reaction N2H4* → 2 NH2* on Ir(211) precovered with 1.6 (MeCp) per nm², 1.82 nm² cell / r2SCAN+rVV10//rev-vdW-DF2 (remark: the same calculation in rev-vdW-DF2 missed its lab check on clean surfaces' barriers) / reaction barrier measured from the adsorbed reactant 0.26 eV / reverse barrier referenced to the products adsorbed separately 2.90 eV
the reaction HfCp(NH)* → Hf(Cp)* + NH* on Hf/N-terminated HfN(100) / rev-vdW-DF2 (remark: this method missed its lab check) / reaction barrier measured from the adsorbed reactant 2.40 eV
the reaction Cu(iPr-amd)* → Cu* + iPr-amd* on Al-terminated θ-CuAl2(001) precovered with 5.5 C2H5 per nm², 1.83 nm² cell, iPr-amd: N,N'-diisopropylacetamidinate / r2SCAN+rVV10//rev-vdW-DF2 (remark: the same calculation in rev-vdW-DF2 missed its lab check on clean surfaces' barriers; the surface itself rearranges; the layer rearranges into a higher form than its reference, and a lower one may exist; an adsorbed state may be short-lived) / reaction barrier measured from the adsorbed reactant 1.26 eV
reaction Mo(CH2CHCH2)Cp(CO)2* → Mo(cyclo[CCHCHCHCH])(CH2CHCH2)(CO)2* + H* on Mo(110) precovered with 11.4 O per nm², 1.75 nm² cell / optB88-vdW//rev-vdW-DF2 (remark: the same calculation in rev-vdW-DF2 missed its lab check on clean surfaces' barriers; the layer rearranges into a higher form than its reference, and a lower one may exist; the layer has a lower arrangement that the search missed) / reaction barrier measured from the adsorbed reactant 1.82 eV